Simulation summary

According to r2SCAN meta-GGA, orthorhombic EuSi2O2N2 in Cmc21, no. 36 has a formation energy of -2.23 eV atom⁻¹.
According to r2SCAN meta-GGA, monoclinic CuZr3S6 in Cm, no. 8 has a formation energy of -1.58 eV atom⁻¹.
At the r²SCANh level, monoclinic Cu4Au2O7 in C2, no. 5 shows a formation energy of -0.50 eV atom⁻¹.
According to r2SCAN meta-GGA, hexagonal LiNbVO3 in P63mc, no. 186 has a formation energy of -2.37 eV atom⁻¹.
At the GGA-PBE level, hexagonal YOs3B2 in P6/mmm, no. 191 shows a formation energy of -0.33 eV atom⁻¹.
According to r2SCAN meta-GGA, monoclinic MgTi2NbN5 in Cm, no. 8 has a formation energy of -1.38 eV atom⁻¹.
At the r2SCAN meta-GGA level, orthorhombic Cs2RbCaF5 in Pmm2, no. 25 shows a formation energy of -3.33 eV atom⁻¹.
At the r²SCAN+U level, rhombohedral double perovskite lanthanum nickel manganese oxide shows a formation energy of -2.84 eV atom⁻¹.